Simulation summary

Calculations on thallium bismuth sulfide (R3m) (lattice parameters set to TlBiSe2 values) with hybrid DFT (HSE06) (remark: without LO-TO splitting) yield a highest zone-center phonon of 232 cm-1.
With rVV10, we obtain for Mo2TiS3Se3 (P3m1) a bulk modulus of 46 GPa.